DFT results

Compound	Space group	System	Functional	Remark	Result
Hf4BaCsSb4N2	P4/mmm	-	DFT (r2SCAN)	-	calculated bandgap energy 0.00 eV
Al2CdP4H4	I-4	-	HSEsol	-	formation enthalpy -0.29 eV/atom
Al2InSb3	C222	-	r2SCAN+rVV10	-	atomic volume 30.9 Å^3/atom
NbMnMg4N6	C2	-	DFT (r2SCAN)	-	largest atomic magnetic moment 2.63 Bohr magnetons; magnetisation μ_0M 0.21 T; Fermi-level spin polarization magnitude 67 %; lowest energy among non-FM spin configurations, referenced to FM 21 meV per magnetic atom
Mg17V6O32	R-3m	-	hybrid DFT (HSE06)	-	calculated bandgap energy 4.02 eV
Pd8CuSr7F48	P-1	-	hybrid DFT (HSE06)	-	formation enthalpy -2.30 eV/atom
HfTa2C3	Pmmn	-	DFT (r2SCAN)	-	calculated bandgap energy 0.00 eV
Ba3Sc2O5Cl2	I4/mmm	interstitial Cu	r2SCAN, against HSE06's band edges	-	donor level below the CBM 1.19 eV; acceptor level position above E_v 4.01 eV; energy separation between the deepest defect level and the nearest band edge 1.69 eV
Sr3Ir2O7	C2/c	-	DFT (r2SCAN)	-	crystal density 7.94 g cm⁻³; energy above the convex hull of competing phases 31 meV per atom; cohesive energy (E_coh) 5.32 eV/atom
Mn3Si	I4mm	-	DFT (r2SCAN)	-	magnetic moment per atom 0.00 μB per atom
PtCu2I3 (141) surface	Imm2	-	DFT (r2SCAN)	perhaps lowered by a distortion	specific surface energy 0.07 J/m^2
AgCaSF	Pcca	-	hybrid DFT (HSE06)	-	calculated lowest direct bandgap 3.26 eV; calculated band gap including spin-orbit coupling 3.26 eV